Relaxed structures from a DFT study of interstitial C near the interface of amorphous Al2O3 on amorphous InGaZn4O7

They can include metastable forms and reference structures, such as a clean host or a free molecule. Learned potentials proposed many of the starting structures, and made any amorphous part.

A periodic cell (Al52CGa11In11O155Zn44, charge +2), relaxed in HSE06:
274
Lattice="11 0 0 0 11 0 0 0 25.5228" pbc="T T T"
Zn 2.516 6.84 0.057
O 5.366 3.701 0.181
Zn 3.45 4.3 0.208
O 8.662 7.812 0.231
Zn 5.207 8.635 0.338
Al 10.826 4.712 0.425
Ga 6.658 0.502 0.523
O 7.046 9.731 0.544
Zn 10.603 7.909 0.613
Zn 0.652 0.469 0.683
In 7.625 5.85 0.677
O 3.317 8.764 0.705
O 3.035 5.683 1.433
O 6.062 7.198 1.418
Zn 8.659 2.28 1.486
O 3.967 1.853 1.647
O 10.462 1.497 1.862
O 6.88 1.337 2.129
O 7.758 3.958 2.089
O 0.149 4.444 2.085
In 7.77 8.455 2.139
O 0.808 7.66 2.202
In 5.717 3.176 2.311
Zn 4.509 6.554 2.415
Zn 2.37 8.905 2.521
O 1.638 10.764 2.547
Zn 1.45 5.833 2.615
O 8.669 6.552 2.553
Ga 3.038 0.963 2.976
O 9.499 9.384 3.031
Zn 10.719 10.914 3.073
Zn 0.375 2.8 3.155
O 4.853 4.874 3.322
O 3.734 7.931 3.605
O 6.89 9.56 3.63
In 8.851 4.827 3.717
Zn 10.467 7.726 3.672
O 2.188 2.405 3.807
O 4.317 10.987 3.823
Zn 6.245 0.619 3.867
O 5.513 2.516 4.366
O 1.966 5.483 4.479
Zn 5.226 8.93 4.459
O 10.196 3.425 4.628
Ga 8.535 9.971 4.642
In 3.404 3.846 4.666
O 10.23 0.128 4.93
Zn 5.696 5.712 4.885
O 0.859 8.381 4.981
O 9.915 6.283 5.067
Zn 2.565 7.359 5.109
O 7.519 5.017 5.341
O 7.603 0.403 5.373
O 6.295 7.372 5.574
Zn 0.802 10.236 5.645
Zn 4.179 0.467 5.707
In 0.371 4.825 5.731
O 8.878 8.595 5.789
Zn 9.347 1.499 6.023
Ga 8.057 6.856 5.958
O 4.61 4.608 6.112
In 6.39 3.195 6.219
O 5.013 9.743 6.203
O 2.358 0.198 6.267
O 1.787 3.576 6.668
In 10.646 7.849 6.715
O 3.233 7.728 6.874
Zn 6.546 10.81 6.938
O 5.301 1.448 6.997
Zn 1.511 1.669 7.084
O 8.148 2.454 7.168
Zn 5.327 8.148 7.268
O 0.553 6.101 7.455
O 0.672 9.44 7.535
Zn 2.815 9.573 7.489
O 10.683 1.453 7.625
O 8.743 6.932 7.753
Zn 4.661 5.112 7.996
O 6.219 4.028 8.218
Zn 2.309 6.784 8.253
O 6.71 9.602 8.433
Ga 1.942 3.851 8.527
O 5.593 6.742 8.544
Zn 4.222 1.204 8.592
Zn 9.714 2.851 8.588
Zn 0.017 10.835 8.709
Zn 7.008 2.39 8.848
O 2.545 2.14 8.906
Zn 7.274 5.609 8.889
Zn 10.233 5.693 9.006
O 3.827 10.323 8.959
O 3.09 5.124 9.131
In 8.288 8.528 9.189
O 8.764 4.455 9.348
O 0.375 3.984 9.438
O 9.482 10.127 9.723
O 5.684 1.403 9.929
O 2.338 7.76 9.855
O 8.569 2.038 10.1
Zn 5.669 10.243 10.097
O 10.445 7.134 10.266
O 1.157 10.969 10.288
O 7.517 7.076 10.431
Zn 5.503 7.278 10.4
In 2.832 9.617 10.721
Ga 8.552 0.373 10.85
In 2.141 1.696 10.981
Ga 8.425 3.676 11.128
Ga 1.08 7.272 11.067
Zn 3.461 5.099 11.224
O 4.744 8.84 11.245
O 6.602 3.889 11.344
O 7.171 10.346 11.344
Ga 5.4 2.47 11.386
Zn 0.411 4.395 11.404
Zn 10.769 9.975 11.437
O 3.704 3.182 11.53
Zn 8.983 6.947 11.727
O 3.481 0.329 11.814
O 9.604 4.942 11.834
O 4.93 6.132 11.936
O 1.704 5.774 12.044
O 1.189 8.812 12.061
O 9.762 0.418 12.213
O 0.732 2.651 12.157
O 9.404 8.634 12.654
Zn 6.459 5.298 12.756
O 8.463 2.65 12.88
Zn 4.721 7.837 12.966
Zn 7.745 9.562 13.008
O 5.637 1.623 13.115
Ga 10.191 1.983 13.129
Al 4.121 0.544 13.409
O 7.987 6.216 13.604
Zn 0.011 8.575 13.708
Zn 9.667 5.29 13.786
O 3.001 7.539 13.864
Zn 4.297 3.269 14.023
Al 2.014 6.077 13.997
Ga 7.107 2.424 14.086
Zn 1.582 2.692 14.138
O 6.316 8.293 14.1
O 2.731 4.446 14.228
O 0.238 6.659 14.229
O 3.205 1.665 14.303
O 6.17 4.062 14.319
O 4.22 9.985 14.298
O 0.209 1.265 14.423
O 10.545 3.733 14.355
O 7.205 10.604 14.585
O 1.232 9.638 14.848
Al 7.554 7.301 14.945
Al 2.85 8.938 14.903
Al 5.772 9.744 15.212
Al 0.367 0.018 15.555
O 7.798 1.874 15.724
O 8.997 7.845 15.807
Al 8.13 0.171 15.929
O 9.718 10.423 15.935
Al 5.884 4.741 16.033
O 4.386 5.715 16
O 1.865 6.032 15.995
Al 0.218 6.682 16.039
O 4.565 3.253 16.145
Al 10.752 3.768 16.067
Al 2.983 4.451 16.131
O 1.492 3.29 16.256
O 6.912 6.326 16.267
O 5.314 0.148 16.499
O 10.08 5.419 16.52
O 3.181 8.444 16.553
O 6.301 8.879 16.671
Al 9.712 8.957 16.919
Al 4.789 1.752 17.042
O 7.358 4.114 16.956
O 0.3 8.168 17.03
O 0.867 0.565 17.069
O 9.848 2.86 17.193
Al 3.496 6.544 17.346
Al 8.464 5.424 17.381
Al 1.589 2.026 17.514
Al 7.958 2.511 17.477
Al 1.886 8.661 17.743
O 7.739 10.995 17.675
Al 6.444 7.498 17.792
O 3.248 1.51 17.917
O 3.109 4.758 17.919
Al 6.076 10.239 17.91
O 6.128 2.267 18.148
O 4.99 6.699 18.423
O 7.858 6.676 18.545
O 2.386 7.231 18.57
O 9.44 9.352 18.637
O 2.069 10.004 18.815
O 1.063 2.974 18.914
O 8.798 1.891 19.037
Al 10.165 3.099 19.032
O 9.117 4.578 18.982
O 6.138 8.859 19.087
O 5.002 0.056 19.241
Al 8.937 0.119 19.176
Al 3.237 0.271 19.189
Al 2.475 4.221 19.439
Al 5.638 3.102 19.588
O 6.335 4.716 19.806
O 1.117 5.376 19.966
Al 8.063 5.552 19.987
Al 5.122 5.973 20.018
Al 9.849 8.28 19.971
O 3.872 3.117 20.087
O 0.593 8.347 20.191
O 10.618 0.262 20.273
Al 2.015 7.005 20.268
Al 1.064 10.106 20.405
Al 5.128 8.645 20.522
O 7.74 10.918 20.491
O 3.535 5.594 20.607
Al 6.063 0.35 20.686
O 9.212 6.749 20.723
O 2.414 0.338 20.76
O 10.49 3.124 20.933
O 3.381 8.351 20.873
O 5.876 2.067 21.027
O 5.906 7.121 21.177
Al 0.502 4.516 21.316
O 9.273 9.116 21.439
Al 10.74 1.497 21.604
O 5.365 10.008 21.6
Al 4.299 2.619 21.775
O 7.816 4.684 21.779
O 2.041 3.911 22.037
O 1.875 6.74 22.083
Al 8.426 10.539 22.108
Al 9.171 7.539 22.288
O 0.919 10.108 22.406
Al 2.361 0.331 22.543
O 9.242 1.181 22.522
Al 3.233 5.379 22.47
Al 3.04 8.116 22.635
C 8.145 3.969 22.702
O 10.732 5.286 22.718
O 3.947 1.202 22.756
O 1.092 1.649 22.814
O 4.593 4.076 22.782
O 6.892 0.261 23.007
O 4.225 6.858 23.125
Al 5.995 7.151 23.1
O 7.744 7.593 23.195
O 7.183 3.217 23.307
O 10.542 7.741 23.332
Al 5.152 10.552 23.328
O 3.367 9.835 23.375
Al 7.907 1.54 23.605
Al 0.86 6.522 23.592
Al 10.744 9.47 23.587
Al 1.651 3.208 23.662
Al 9.798 4.248 23.745
O 9.002 9.92 23.791
O 5.876 8.841 24.018
Al 5.771 4.203 24.086
O 2.322 5.22 24.099
O 1.97 7.98 24.136
O 6.41 5.787 24.299
O 0.143 3.482 24.627
Al 7.769 8.847 24.555
O 2.851 2.761 24.831
Al 2.324 9.554 24.945
O 5.115 0.442 25.015
O 2.334 0.288 25.295
O 8.043 1.513 25.305
O 9.154 4.75 25.304
O 0.411 9.663 25.261
O 0.404 6.258 25.38
Al 3.684 1.393 25.483

A periodic cell (Al52CGa11In11O155Zn44, charge +1, net moment 1 μB), relaxed in HSE06:
274
Lattice="11 0 0 0 11 0 0 0 25.5228" pbc="T T T"
Al 3.628 1.359 0.025
Zn 3.39 4.407 0.139
O 8.516 7.762 0.116
Zn 0.63 1.403 0.295
O 5.391 4.094 0.294
Al 10.687 4.593 0.345
Zn 2.166 7.057 0.435
Zn 10.48 7.921 0.383
Zn 5.05 8.592 0.372
Ga 6.596 0.527 0.566
O 6.995 9.762 0.565
In 7.562 5.837 0.664
O 3.183 8.87 0.773
O 5.991 7.216 1.434
O 2.918 5.669 1.477
Zn 8.628 2.297 1.551
O 3.958 1.887 1.68
O 10.452 1.584 1.876
O 6.835 1.42 2.132
O 7.754 4.003 2.059
O 10.848 4.493 2.12
O 0.83 7.649 2.076
In 7.724 8.469 2.105
In 5.677 3.258 2.319
Zn 4.433 6.543 2.399
O 8.64 6.603 2.504
Zn 1.301 5.749 2.623
Zn 2.351 8.953 2.634
Zn 10.746 10.905 2.849
O 9.509 9.396 2.929
Ga 3.049 0.997 3.048
O 1.686 10.739 2.957
Zn 0.337 2.825 3.203
O 4.818 4.915 3.358
In 8.917 4.867 3.646
Zn 10.475 7.755 3.555
O 3.765 7.949 3.623
O 6.927 9.607 3.618
O 4.391 0.052 3.846
O 2.184 2.49 3.794
Zn 6.285 0.684 3.888
O 5.548 2.576 4.38
Zn 5.261 8.974 4.446
O 1.92 5.501 4.474
Ga 8.605 10.026 4.579
O 10.182 3.424 4.697
In 3.387 3.902 4.702
O 10.247 0.171 4.8
Zn 5.717 5.751 4.874
O 0.889 8.402 4.873
O 9.948 6.32 5.003
Zn 2.581 7.356 5.09
O 7.557 5.059 5.283
O 7.649 0.434 5.36
Zn 0.908 10.313 5.392
O 6.319 7.407 5.568
Zn 4.239 0.507 5.731
O 8.91 8.632 5.734
In 0.354 4.849 5.758
Zn 9.398 1.554 5.948
Ga 8.089 6.892 5.91
O 4.629 4.657 6.122
O 2.397 0.25 6.22
In 6.437 3.247 6.202
O 5.049 9.769 6.205
In 10.695 7.922 6.617
O 1.81 3.61 6.669
O 3.236 7.749 6.855
Zn 6.606 10.823 6.917
O 5.364 1.479 7.024
Zn 1.522 1.688 7.058
O 8.181 2.477 7.147
Zn 5.33 8.168 7.254
O 0.551 6.167 7.432
O 0.709 9.51 7.424
Zn 2.795 9.609 7.447
O 10.699 1.482 7.595
O 8.754 6.953 7.715
Zn 4.691 5.135 8.006
O 6.257 4.055 8.211
Zn 2.326 6.798 8.238
O 6.746 9.639 8.433
Ga 1.978 3.853 8.532
O 5.615 6.773 8.54
Zn 4.242 1.198 8.588
Zn 9.709 2.87 8.551
Zn 0.042 10.845 8.654
Zn 7.003 2.379 8.813
O 2.563 2.138 8.896
Zn 7.315 5.638 8.855
O 3.839 10.317 8.934
Zn 10.257 5.724 8.982
O 3.114 5.139 9.129
In 8.315 8.534 9.155
O 8.795 4.477 9.342
O 0.402 4.011 9.422
O 9.516 10.129 9.692
O 2.351 7.759 9.848
O 5.699 1.401 9.934
O 8.574 2.045 10.075
Zn 5.701 10.247 10.092
O 10.47 7.127 10.283
O 1.178 10.964 10.253
O 7.553 7.091 10.416
Zn 5.54 7.281 10.404
In 2.856 9.614 10.699
Ga 8.582 0.376 10.822
In 2.153 1.687 10.977
Ga 8.437 3.673 11.112
Ga 1.11 7.263 11.074
Zn 3.487 5.093 11.24
O 4.771 8.844 11.242
O 7.203 10.358 11.342
Ga 5.416 2.464 11.396
O 6.619 3.883 11.355
Zn 0.425 4.392 11.39
Zn 10.794 9.961 11.407
O 3.716 3.171 11.5
Zn 9.002 6.947 11.731
O 3.487 0.315 11.823
O 9.617 4.922 11.841
O 4.962 6.134 11.939
O 1.726 5.763 12.049
O 1.217 8.812 12.054
O 9.804 0.422 12.172
O 0.746 2.651 12.161
O 9.433 8.643 12.65
Zn 6.482 5.287 12.775
O 8.475 2.623 12.882
Zn 4.747 7.839 12.972
Zn 7.77 9.567 13.008
O 5.644 1.618 13.129
Ga 10.204 1.968 13.127
Al 4.13 0.523 13.42
O 8.016 6.221 13.6
Zn 0.043 8.563 13.7
Zn 9.679 5.265 13.791
O 3.025 7.518 13.869
Al 2.027 6.056 14.019
Ga 7.133 2.405 14.106
Zn 1.589 2.671 14.143
Zn 4.331 3.237 14.074
O 6.362 8.305 14.091
O 2.746 4.413 14.221
O 0.242 6.646 14.228
O 3.21 1.646 14.305
O 6.209 4.05 14.333
O 4.248 9.968 14.324
O 0.215 1.233 14.42
O 10.537 3.713 14.396
O 7.238 10.617 14.592
Al 2.881 8.902 14.932
O 1.265 9.611 14.853
Al 7.586 7.293 14.961
Al 5.816 9.737 15.226
Al 0.396 10.99 15.559
O 7.818 1.865 15.759
O 9.061 7.801 15.823
Al 8.157 0.158 15.957
Al 5.916 4.748 16.048
O 4.375 5.672 15.986
O 1.85 5.993 15.979
Al 0.21 6.677 16.047
O 9.744 10.399 15.955
Al 10.769 3.753 16.108
Al 2.981 4.425 16.124
O 4.622 3.228 16.156
O 6.855 6.341 16.23
O 1.504 3.252 16.253
O 5.353 0.143 16.532
O 10.121 5.396 16.598
O 3.217 8.381 16.572
O 6.381 8.866 16.673
Al 9.752 8.931 16.942
O 7.406 4.124 16.988
O 0.92 0.535 17.064
Al 4.862 1.761 17.096
O 0.35 8.155 17.059
O 9.862 2.851 17.249
Al 3.54 6.475 17.375
Al 1.63 1.998 17.518
Al 7.977 2.5 17.515
Al 8.558 5.337 17.536
O 7.761 10.973 17.698
Al 6.445 7.426 17.774
Al 1.947 8.609 17.796
O 3.299 1.532 17.92
O 3.097 4.71 17.905
Al 6.101 10.208 17.928
O 6.186 2.303 18.214
O 5.052 6.525 18.415
O 7.799 6.568 18.573
O 2.457 7.169 18.605
O 9.479 9.355 18.649
O 2.24 9.995 18.799
O 1.111 2.928 18.925
O 5.992 8.8 19.048
O 8.801 1.846 19.081
Al 10.201 3.029 19.094
O 9.172 4.533 19.11
Al 8.972 0.084 19.19
Al 3.322 0.316 19.195
O 5.077 0.098 19.259
Al 2.538 4.171 19.447
Al 5.762 3.091 19.713
Al 10.047 8.421 20.015
O 3.976 3.119 20.091
O 6.471 4.683 20.086
O 1.17 5.266 20.055
Al 8.187 5.592 20.146
Al 5.207 5.93 20.064
O 0.764 8.357 20.111
O 10.724 0.18 20.161
Al 2.065 6.933 20.308
Al 1.224 10.09 20.37
O 9.353 6.934 20.477
Al 5.051 8.654 20.537
O 7.721 10.72 20.468
O 3.582 5.593 20.614
Al 6.086 0.339 20.732
O 2.47 0.398 20.747
O 10.544 2.953 20.943
O 3.333 8.354 20.957
O 5.919 2.038 21.138
O 5.871 7.169 21.166
Al 0.621 4.277 21.363
Al 10.801 1.314 21.598
O 9.591 9.104 21.624
O 5.332 10.011 21.63
Al 4.252 2.643 21.837
O 2.227 3.725 22.016
O 8.37 5.549 22.097
O 1.858 6.661 22.117
Al 8.285 10.197 22.067
Al 9.043 7.287 22.184
O 0.998 10.039 22.305
O 9.376 0.759 22.427
Al 2.386 0.309 22.541
Al 3.27 5.353 22.473
Al 2.989 8.081 22.726
O 3.981 1.152 22.756
O 4.663 4.125 22.792
O 1.095 1.593 22.893
O 10.909 4.826 22.904
O 7.635 8.109 22.879
Al 5.969 7.257 23.038
O 6.962 0.063 23.113
O 8.294 3.024 23.146
O 4.22 6.831 23.124
Al 9.196 4.655 23.321
O 10.434 7.477 23.29
Al 10.67 9.303 23.32
Al 5.109 10.572 23.373
C 7.139 3.029 23.527
O 3.286 9.853 23.47
Al 0.88 6.369 23.648
Al 1.659 3.252 23.737
Al 8.439 0.731 23.876
O 8.991 9.966 23.976
Al 5.774 4.389 24.127
O 2.28 5.089 24.059
O 5.741 8.823 24.104
O 6.526 5.96 24.2
O 1.964 7.869 24.21
Al 7.626 8.903 24.554
O 3.026 2.757 24.757
O 0.314 9.539 25.028
Al 2.133 9.591 24.982
O 5.064 0.442 25.066
O 0.4 3.179 25.078
O 9.078 4.744 25.084
O 8.114 1.415 25.395
O 0.335 6.156 25.402
O 2.184 0.341 25.475

A periodic cell (Al52CGa11In11O155Zn44, charge +1, net moment 1 μB), relaxed in HSE06:
274
Lattice="11 0 0 0 11 0 0 0 25.5228" pbc="T T T"
Al 3.609 1.379 0.015
Zn 3.522 4.383 0.052
O 5.456 3.884 0.183
O 8.561 7.765 0.186
Zn 0.539 1.32 0.269
Al 10.692 4.61 0.385
Zn 2.22 7.038 0.413
Zn 5.088 8.632 0.375
Ga 6.625 0.489 0.509
Zn 10.512 7.915 0.459
O 6.967 9.718 0.579
In 7.568 5.831 0.688
O 3.199 8.871 0.763
Zn 8.598 2.276 1.439
O 2.974 5.623 1.416
O 5.999 7.199 1.418
O 3.916 1.898 1.667
O 10.412 1.558 1.872
O 6.831 1.371 2.098
O 7.761 3.975 2.059
O 0.868 7.62 2.1
In 7.736 8.454 2.124
O 10.859 4.502 2.16
In 5.698 3.21 2.276
Zn 4.448 6.524 2.381
Zn 1.366 5.717 2.6
O 8.63 6.584 2.556
Zn 2.368 8.939 2.633
O 1.679 10.718 2.948
Zn 10.735 10.892 2.852
Ga 3.037 0.982 3.037
O 9.525 9.365 2.953
Zn 0.327 2.798 3.186
O 4.855 4.886 3.317
In 8.934 4.825 3.645
Zn 10.492 7.718 3.564
O 3.782 7.923 3.615
O 6.939 9.589 3.635
O 4.387 0.032 3.822
O 2.174 2.465 3.803
Zn 6.295 0.65 3.857
O 5.531 2.551 4.365
Zn 5.271 8.948 4.443
O 1.959 5.472 4.462
Ga 8.62 10.009 4.597
O 10.197 3.391 4.712
In 3.433 3.864 4.66
O 10.26 0.153 4.812
Zn 5.747 5.724 4.841
O 0.91 8.381 4.879
O 9.964 6.298 5.021
Zn 2.6 7.328 5.085
O 7.573 5.024 5.283
O 7.656 0.43 5.35
Zn 0.925 10.297 5.385
O 6.338 7.378 5.559
Zn 4.25 0.495 5.706
In 0.385 4.829 5.746
O 8.92 8.617 5.76
Zn 9.414 1.561 5.934
Ga 8.111 6.863 5.903
O 4.645 4.644 6.097
O 2.411 0.239 6.22
In 6.443 3.225 6.19
O 5.058 9.754 6.197
In 10.717 7.906 6.615
O 1.82 3.597 6.684
O 3.25 7.734 6.852
Zn 6.614 10.816 6.907
O 5.364 1.466 7.013
Zn 1.532 1.68 7.048
O 8.185 2.457 7.149
Zn 5.34 8.144 7.235
O 0.57 6.152 7.432
O 0.724 9.496 7.431
Zn 2.814 9.598 7.438
O 10.712 1.478 7.6
O 8.754 6.921 7.719
Zn 4.697 5.127 7.98
O 6.262 4.047 8.2
Zn 2.338 6.791 8.239
O 6.759 9.643 8.434
Ga 1.982 3.848 8.539
O 5.618 6.764 8.536
Zn 4.246 1.192 8.577
Zn 9.714 2.859 8.551
Zn 0.049 10.836 8.649
Zn 7.011 2.375 8.809
Zn 7.321 5.628 8.842
O 2.577 2.138 8.917
O 3.847 10.312 8.931
Zn 10.266 5.716 8.976
O 3.131 5.129 9.131
In 8.325 8.521 9.131
O 8.804 4.468 9.343
O 0.413 4.013 9.439
O 9.517 10.12 9.693
O 5.7 1.406 9.929
O 2.363 7.749 9.853
O 8.581 2.041 10.084
Zn 5.708 10.244 10.088
O 10.473 7.129 10.274
O 1.181 10.961 10.255
O 7.554 7.092 10.41
Zn 5.543 7.283 10.396
In 2.86 9.614 10.692
Ga 8.582 0.366 10.818
In 2.158 1.686 10.982
Ga 8.449 3.678 11.11
Ga 1.11 7.263 11.069
Zn 3.493 5.103 11.223
O 4.772 8.845 11.24
Ga 5.428 2.464 11.392
O 6.631 3.883 11.358
Zn 0.427 4.396 11.402
Zn 10.796 9.954 11.396
O 7.193 10.376 11.359
O 3.733 3.184 11.552
Zn 9.004 6.958 11.72
O 3.494 0.317 11.817
O 9.62 4.937 11.844
O 4.963 6.142 11.94
O 1.729 5.772 12.057
O 1.216 8.809 12.054
O 9.801 0.408 12.176
O 0.745 2.645 12.161
O 9.425 8.642 12.659
Zn 6.493 5.301 12.761
O 8.493 2.64 12.897
Zn 4.74 7.849 12.97
Zn 7.763 9.579 13.018
O 5.648 1.62 13.132
Ga 10.208 1.953 13.115
Al 4.125 0.533 13.418
O 8.016 6.232 13.609
Zn 0.04 8.578 13.702
Zn 9.685 5.292 13.795
O 3.029 7.535 13.894
Zn 4.306 3.264 13.996
Al 2.034 6.074 14.015
Ga 7.131 2.416 14.1
Zn 1.576 2.698 14.149
O 6.347 8.317 14.096
O 2.74 4.441 14.235
O 3.197 1.66 14.289
O 6.2 4.061 14.317
O 0.272 6.674 14.266
O 4.232 9.984 14.333
O 0.192 1.268 14.449
O 10.595 3.773 14.392
O 7.22 10.618 14.614
O 1.252 9.641 14.847
Al 2.864 8.927 14.947
Al 7.576 7.312 14.959
Al 5.794 9.74 15.237
Al 0.382 0.01 15.571
O 7.813 1.869 15.755
O 9.019 7.848 15.838
Al 8.134 0.159 15.979
Al 5.918 4.777 16.015
O 4.376 5.688 16.01
O 1.884 6.007 16.042
O 9.732 10.43 15.979
O 4.579 3.239 16.106
Al 10.799 3.808 16.104
Al 3.015 4.419 16.135
Al 0.253 6.704 16.08
O 6.832 6.371 16.225
O 1.525 3.271 16.269
O 5.307 0.141 16.547
O 10.135 5.445 16.607
O 3.178 8.407 16.595
O 6.315 8.885 16.699
O 7.414 4.16 16.948
Al 4.815 1.765 17.026
Al 9.739 8.953 16.956
O 0.931 0.539 17.076
O 0.343 8.195 17.063
O 9.873 2.911 17.222
Al 3.484 6.514 17.357
Al 1.635 2.006 17.522
Al 7.988 2.544 17.471
Al 8.553 5.381 17.521
O 7.722 10.959 17.715
Al 6.416 7.456 17.777
Al 1.925 8.65 17.838
O 3.303 1.544 17.945
O 3.155 4.694 17.948
Al 6.065 10.237 17.959
O 6.132 2.354 18.111
O 4.975 6.64 18.428
O 7.781 6.606 18.555
O 2.384 7.165 18.616
O 9.498 9.399 18.661
O 1.111 2.958 18.914
O 2.247 10.022 18.855
O 8.828 1.837 18.991
Al 10.191 3.06 19.069
O 9.139 4.553 19.091
O 5.99 8.849 19.095
Al 8.953 0.09 19.196
Al 3.332 0.357 19.262
O 5.097 0.162 19.368
Al 5.6 3.241 19.502
Al 2.468 4.202 19.452
O 6.377 4.761 19.947
O 1.117 5.282 20.09
Al 8.159 5.62 20.134
Al 5.14 5.99 20.052
O 0.723 8.397 20.144
Al 9.995 8.488 20.071
O 3.956 3.035 20.162
O 10.669 0.216 20.262
Al 1.998 6.966 20.328
Al 1.178 10.131 20.416
O 9.309 6.984 20.474
O 7.812 10.719 20.548
O 3.55 5.552 20.636
Al 5.025 8.623 20.555
O 2.406 0.442 20.775
Al 6.148 0.203 20.853
C 6.649 2.188 20.855
O 10.542 2.983 20.906
O 3.297 8.33 20.962
O 5.836 7.153 21.192
O 7.631 2.665 21.273
Al 0.535 4.326 21.413
Al 10.763 1.394 21.658
O 9.554 9.154 21.672
O 5.304 9.925 21.682
Al 3.801 2.805 21.946
O 2.202 3.722 22.034
O 8.388 5.502 22.029
O 1.836 6.644 22.138
Al 9.027 7.265 22.201
Al 8.455 10.47 22.23
O 0.97 10.056 22.362
Al 3.294 5.42 22.524
Al 2.363 0.319 22.565
O 9.303 1.079 22.587
O 4.018 1.192 22.609
Al 2.964 8.111 22.738
O 4.705 4.104 22.798
O 6.842 0.364 22.921
O 1.086 1.632 22.914
O 10.817 4.718 22.991
O 7.636 7.902 23.019
Al 5.974 7.222 23.087
O 4.205 6.875 23.162
O 10.441 7.451 23.277
Al 8.941 4.579 23.392
Al 10.621 9.279 23.373
Al 5.093 10.565 23.381
O 3.274 9.892 23.469
Al 7.947 1.643 23.585
O 7.555 3.375 23.587
Al 0.842 6.361 23.676
Al 1.559 3.292 23.808
O 8.95 9.917 23.895
Al 6.005 4.216 24.043
O 2.265 5.09 24.058
O 5.766 8.882 24.085
O 6.507 5.878 24.225
O 1.948 7.889 24.211
Al 7.694 8.87 24.564
O 3.026 2.739 24.654
O 5.049 0.463 25.031
Al 2.113 9.596 24.999
O 0.294 9.533 25.077
O 0.4 3.166 25.178
O 9.101 4.795 25.151
O 8.053 1.389 25.296
O 2.166 0.352 25.449
O 0.369 6.161 25.436
